First-principles data

Calculations on Ni2Cu (space group Fm-3m) (at 20 GPa) with PW91 yield a density of states within about 0.2 eV of the Fermi level of 1.595 states/eV per atom, a mean Fermi velocity of 1.437 10⁵ m/s, a spin polarisation near the Fermi level of -79.99 % and a largest spin moment on one atom of 0.442 μB.
Calculations on Ge4SeTe3 (space group C2/m) with DFT (LDA) yield a lowest optical phonon at the zone centre (negative if imaginary) of -100.5 cm⁻¹.